LN-type ZnSnO3
functional: HSE
calculated widest gap near the Fermi level: 3.146 eV
calculated gap between filled and empty levels: 3.146 eV
experiment: band gap = 3.4 eV

tetragonal Cu1 O1 (P42/mmc), Bi at the Cu position (Bi_Cu), 1 in every 16 substituted
functional: SG4
remark: doubtful: it includes the strain energy of another functional's geometry
substitution energy: 0.09 eV